Computed values

We ran r²SCAN on CoIr3 (Cmmm) and found that its largest spin moment within a sphere is 2.06 μB. When VMoMnFeAl (#160) is calculated with r²SCAN, the largest spin moment within a sphere is 3.25 μB. We ran r²SCAN on Ba3Fe2Sn7 (Cmmm) and found that its largest spin moment within a sphere is 2.89 μB. When UIrSi (#62) is calculated with r²SCAN, the largest spin moment within a sphere is 1.89 μB and the best other order less best altermagnet is -79 meV per magnetic atom. When KIrCl₆ (#15) is calculated with r2SCAN+rVV10, the largest spin moment within a sphere is 0.85 μB and the best other order less best altermagnet is -24 meV per magnetic atom. We ran r2SCAN+U on MgCoGe₂O₆ (#14) and found that its largest spin moment within a sphere is 2.61 μB and its best other order less best altermagnet is -3.2 meV per magnetic atom. When Ti₆IrSn₂ (#189) is calculated with r²SCAN, the largest spin moment within a sphere is 0.96 μB. We ran r²SCAN on cubic Laves phase uranium dialuminide and found that its largest spin moment within a sphere is 2.43 μB. We ran r²SCAN on WCrAl (#156) and found that its largest spin moment within a sphere is 2.03 μB. When Rb₂ReI₂Br₄ (#87) is calculated with r2SCAN+rVV10, the largest spin moment within a sphere is 1.97 μB. When MnPd₃Te₈ (#12) is calculated with r2SCAN+rVV10, the largest spin moment within a sphere is 3.72 μB. We ran r2SCAN+rVV10 on Cs3La2NpS6 (C2/m) and found that its largest spin moment within a sphere is 3.65 μB. When Li7IrO6 (R3) is calculated with r²SCAN, the largest spin moment within a sphere is 0.82 μB. When RbNpF5 (C2/c) is calculated with r2SCAN+U, the largest spin moment within a sphere is 2.53 μB, the mean spin splitting in the top 1 eV of filled states is 0.000 eV, the mean spin splitting in the bottom 1 eV of empty states is 0.00 eV and the best other order less best altermagnet is 0.0 meV per magnetic atom. When Li₂MnSnBr₆ (#146) is calculated with r2SCAN+U+rVV10, the largest spin moment within a sphere is 4.55 μB. When La₂Fe₂Sn₂C (#12) is calculated with r²SCAN, the largest spin moment within a sphere is 2.20 μB. When jimboite (manganese orthoborate) is calculated with r2SCAN+U, the largest spin moment within a sphere is 4.25 μB, the mean spin splitting in the top 1 eV of filled states is 0.035 eV, the mean spin splitting in the bottom 1 eV of empty states is 0.009 eV and the best other order less best altermagnet is 0.3 meV per magnetic atom. We ran r2SCAN+U on La₂MnFeO₆ (#12) and found that its largest spin moment within a sphere is 3.92 μB. Measurements on CsMnBr3 (P63/mmc) find an ordered moment of 3.5 μB (CsNiCl3 type, for Mn, 4.5 K). When CsMnBr₃ (cesium manganese tribromide) (#194) is calculated with r2SCAN+U+rVV10, the largest spin moment within a sphere is 4.54 μB and the best other order less best altermagnet is -0.3 meV per magnetic atom. We ran r²SCAN on MnCoRhZn (F-43m) and found that its largest spin moment within a sphere is 3.59 μB. When Pd₂HfF₈ (#12) is calculated with r²SCAN, the largest spin moment within a sphere is 1.39 μB. In the lab, LiFeO2 (tetragonal, I41/amd) shows an ordered moment of 4.5 μB (for Fe, 77 K). We ran r2SCAN+U on t-lithium iron(III) oxide (#33) and found that its largest spin moment within a sphere is 3.71 μB, its mean spin splitting in the top 1 eV of filled states is 0.021 eV, its mean spin splitting in the bottom 1 eV of empty states is 0.008 eV and its best other order less best altermagnet is 49 meV per magnetic atom. When Mg₂FeNbO₆ (#146) is calculated with r2SCAN+U, the largest spin moment within a sphere is 3.92 μB. We ran r²SCAN on AgMnS₂ (#2) and found that its largest spin moment within a sphere is 3.67 μB. We ran r²SCAN on VFeAl₁₂ (#38) and found that its largest spin moment within a sphere is 0.34 μB. We ran r²SCAN on GdPd₃ (#221) and found that its largest spin moment within a sphere is 7.02 μB. We ran r²SCAN on MoMnP (#11) and found that its largest spin moment within a sphere is 2.47 μB. When Mn₃Au₁₁ (#12) is calculated with r²SCAN, the largest spin moment within a sphere is 4.31 μB. We ran r²SCAN on Gd₂(CN₂)NBr (#65) and found that its largest spin moment within a sphere is 6.85 μB. As measured, Bi3Mn4O12(NO3) (phase not stated) has an ordered moment of 1.8 μB (for Mn, 3 K, field-induced antiferromagnetic order at 10 T; no long-range order in zero field, neutron powder diffraction). When Bi₃Mn₄O₁₂(NO₃) (bismuth manganese oxynitrate) (#149) is calculated with r2SCAN+U+rVV10, the largest spin moment within a sphere is 2.55 μB and the best other order less best altermagnet is -2.4 meV per magnetic atom. When TaVO₄ (#65) is calculated with r2SCAN+U, the largest spin moment within a sphere is 1.54 μB. When HfFeAs (#129) is calculated with r²SCAN, the largest spin moment within a sphere is 2.70 μB.